{"compound": "BaTiO3", "space_group": "Amm2", "system": "Zr substituting for Ti, 12.5% Zr", "method": "HSE06", "computed widest DOS gap near the Fermi level E_F [eV]": 3.923, "computed energy gap between occupied and unoccupied states [eV]": 3.923, "measured": "BaTiO3 (P4mm): band gap = 3.2 eV (undoped)"}
{"compound": "KCl3", "space_group": "P-1", "method": "MACE-MPA-0 (machine-learned potential)", "volume per atom [Å³ per atom]": 36.1}
{"compound": "In2AlPAs2", "space_group": "P3m1", "system": "neutral V_P defect (next to 3 Al and 1 In), 48-atom cell, chemical potentials of the pure elements", "method": "PET-OMat-S (machine-learned potential)", "defect formation energy [eV]": 2.90}
{"compound": "L21 YAu2In", "method": "HSE06", "computed band-gap energy [eV]": 0.00}